First-principles data

crystal, system, method, remark, result
clean (100) surface of TiN, "reaction C8H17S* + H2 → OctSH + H* at a full inhibitor layer of 1-octanethiol (bound by OctSH → C8H17S* + ½ H2; 5.6 per nm²), 1.78 nm² surface unit cell", rev-vdW-DF2//r2SCAN+rVV10, r2SCAN+rVV10 missed its lab check on layers' densities and losses; a higher saddle may lie on the way, energy of the transition state with respect to the separated reactants 1.11 eV; largest barrier from any local minimum along the path 0.58 eV
amorphous HfO₂ surface bearing 6.7 OH groups per nm², "(cyclopentadienyl)tris(dimethylamido)hafnium adsorbed on a full inhibitor layer of CF3COOH (bound by CF3COOH + OH* → C2O2F3* + H2O; 4.2 per nm²), less one molecule per cell,, 1.19 nm² surface unit cell", rev-vdW-DF2//r2SCAN+rVV10, not checked against measurements; one patch of a glass that a learned potential made, ΔE_ads for the molecularly adsorbed state (negative = stable) -0.66 eV
"dehydrated amorphous SiO₂ with 1.4 free OH groups per nm² and strained, exposed Si atoms", "reaction Ru(EtCp)2 → RuC14H17* + H* (Ru(EtCp)2 = bis(ethylcyclopentadienyl)ruthenium) at a full inhibitor layer of butanethiol (bound by BuSH → C4H9S* + H*; 0.7 per nm²), 1.45 nm² surface unit cell", optB88-vdW//r2SCAN+rVV10, "not checked against measurements; from a constrained structure, not a true saddle; one patch of a glass that a learned potential made; the slab has a lower form", energy of the transition state with respect to the separated reactants 0.90 eV; activation barrier from the adsorbed state 2.04 eV
silicon (100)-(2×1) surface in which every dimer carries one NH₂ group and one hydrogen atom (NH₂ always on the same side of the row), "reaction MoO2Cl2 → MoOCl2* + O*, 1.18 nm² surface unit cell", optB88-vdW//r2SCAN+rVV10, "r2SCAN+rVV10 missed its lab check on barriers; an approximate top, which may be no true saddle; its electronic state is in doubt", activation barrier from the adsorbed state 0.70 eV; energy of the transition state with respect to the separated reactants -0.52 eV
bare (110) face of tungsten, "reaction HfCp(NMe2)3 → C11H22HfN3* + H* (by C-H scission; HfCp(NMe2)3 = (cyclopentadienyl)tris(dimethylamido)hafnium) at a full inhibitor layer of butanethiol (bound by BuSH → C4H9S* + ½ H2; 6.1 per nm²), less one molecule per cell,, 1.48 nm² surface unit cell", r2SCAN+rVV10, "not checked against measurements; from a constrained structure, not a true saddle; the reference layer relaxed to a lower form", "energy of the transition state with respect to the separated reactants 4.41 eV; activation barrier from the adsorbed state 5.05 eV; inhibitor-induced shift in transition-state energy (inhibited minus uninhibited surface, each at its best site) 7.62 eV"
bare Cu(111), "reaction Ru(tmm)(CO)3 → Ru(tmm)(CO)2* + CO* (Ru(tmm)(CO)3 = tricarbonyl(trimethylenemethane)ruthenium) at a full inhibitor layer of thiophene (bound by thiophene → C4H3S* + ½ H2; 4.7 per nm²), less one molecule per cell,, 1.48 nm² cell, gas at 10 Pa", transition-state theory on r2SCAN+rVV10, "not checked against measurements; from a constrained structure, not a true saddle; the inhibitors move aside, over an unknown barrier; with estimated vibrations", "log10 of the net rate per site in s⁻¹ at 150 °C, ignoring competing reactions -18.8; log10 of the net rate per site in s⁻¹ at 250 °C, ignoring competing reactions -15.4; log10 of the net rate per site in s⁻¹ at 350 °C, ignoring competing reactions -13.1"
bare (0001) face of ruthenium, "reaction [C6H5FN]* + Ru(tmm)(CO)3 → [C6H5FN]Ru(tmm)(CO)2* + CO (Ru(tmm)(CO)3 = tricarbonyl(trimethylenemethane)ruthenium) at a full inhibitor layer of FC6H4NH2 (bound by FC6H4NH2 → C6H5NF* + ½ H2; 2.5 per nm²), 1.57 nm² surface unit cell", rev-vdW-DF2//r2SCAN+rVV10, not checked against measurements; an unconfirmed saddle, energy of the transition state with respect to the separated reactants 1.01 eV; activation barrier from the adsorbed state 1.57 eV
amorphous Al₂O₃ surface bearing 7.2 OH groups per nm², "reaction O-H* + MoCl5 → O-MoCl4* + HCl at a full inhibitor layer of benzoic acid (bound by PhCOOH + OH* → C7H5O2* + H2O; 4.5 per nm²), less one molecule per cell,, A = 1.11 nm², P = 10 Pa", transition-state theory on optB88-vdW//r2SCAN+rVV10, not checked against measurements; an unconfirmed saddle; one patch of a glass that a learned potential made; other bonds change too; the slab has a lower form; with estimated vibrations, "Arrhenius activation energy E_a with the adsorbed state as initial state, T = 400 °C 0.60 eV; log k (base 10, k in s⁻¹) for the surface reaction from the adsorbed state at 400 °C 6.8; log10(k_−1/s⁻¹) for the reverse step at 400 °C 7.3; log10 of the probability of reaction per gas-surface collision at 400 °C -3.6"